PBEsol predicts that Ti4As3 [I-43d] has a magnetic moment per atom of 0.00 Bohr magnetons per atom.

r²SCAN predicts that Fe3Al2 [R-3m, #166] has a magnetic moment per atom of 1.26 Bohr magnetons per atom.